DFT results

With DFT (LDA), we obtain for ScGaAlN3 (I4mm) (remark: doubtful) an electron effective mass of 0.23 m0.
With GLLB-SC, we obtain for zinc-blende germanium carbide (F-43m) (+3% (001) biaxial strain, out-of-plane dimension fixed) an electron effective mass of 0.34 m0.
With DFT-PBE, we obtain for aluminium arsenate (AlAsO4) (P-42_1m) an electron effective mass of 0.33 m0.
As measured, TiO2 (anatase, I41/amd) has an electron mass of 1 m_e (smallest effective mass, slightly oxygen-deficient). With PW91+U, we obtain for baddeleyite titania (remark: doubtful) an electron effective mass of 2.62 m0.
Calculations on SnGe3Se4 (Pm) (+1.12% shear strain between [010] and [001]) with rev-vdW-DF2 yield an electron effective mass of 0.23 m0.
With DFT-PBE, we obtain for Mg2HfGeO6 (R3) an electron effective mass of 0.48 m0.
With revTPSS, we obtain for InAlN2 (Cm) (+1.6% biaxial strain in the (001) plane) an electron effective mass of 0.14 m0.
With DFT (LDA), we obtain for ZrTiO4 (P21/m) (at 9 GPa) an electron effective mass of 1.45 m0.
With DFT-r2SCAN, we obtain for Cd2Zn2S3Se (R3m) (+1.5% uniaxial strain along [0001]) an electron effective mass of 0.15 m0.
Calculations on Ge8SSe7 (Pm) (biaxially strained by +1.5% in the (001) plane) with LAK yield an electron effective mass of 0.26 m0.
With AM05, we obtain for WMoO6 (P4cc) (under uniaxial strain of +1.5% in the [001] direction) (remark: doubtful) an electron effective mass of 0.23 m0.
With DFT-PBEsol, we obtain for A-type lanthana (biaxially strained by -0.75% in the (10-10) plane) (remark: doubtful) an electron effective mass of 1.26 m0.
Calculations on CdSnGe2O7 (C2) (+2% uniaxial deformation along [100], cell otherwise fixed) with DFT-PBEsol yield an electron effective mass of 0.23 m0.
With DFT (LDA), we obtain for defect stannite ZnGa2Se4 (I-42m) an electron effective mass of 0.10 m0.
With DFT-PBEsol, we obtain for SnSiO4 (C2) an electron effective mass of 0.64 m0.
With PBE+D3(BJ), we obtain for WMoS2Se2 (Cm) (biaxially strained by -0.75% in the (100) plane) (remark: doubtful) an electron effective mass of 0.56 m0.
With DFT-PBE, we obtain for NaLi2F3 (I4/mmm) (+2% uniaxial strain along [001]) an electron effective mass of 0.72 m0.
Calculations on SnGeC2 (Cm) (+1% biaxial strain in the (001) plane) with TASK yield an electron effective mass of 0.19 m0.
Calculations on Al3GaO6 (Cm) with DFT-PBEsol yield an electron effective mass of 0.35 m0.
With LAK, we obtain for zinc metatitanate (ZnTiO3) (C2/m) an electron effective mass of 1.39 m0.
Calculations on Al3PAs2 (Cmc21) (+3% uniaxial strain along [010]) with DFT-PBEsol yield an electron effective mass of 0.32 m0.
Calculations on Pb3HfZr2O9 (Cmmm) with DFT-PBE (remark: doubtful) yield an electron effective mass of 0.29 m0.
With DFT-r2SCAN, we obtain for a 2D slab of lead(II) selenide (PbSe) (uniaxial ΔL/L_0 = -0.5% along the in-plane direction orthogonal to a shortest lattice vector) an electron effective mass of 0.14 m0.
With DFT-PBEsol, we obtain for Li2TaNbO6 (C2) (biaxially strained by +0.5% in the (100) plane) an electron effective mass of 1.89 m0.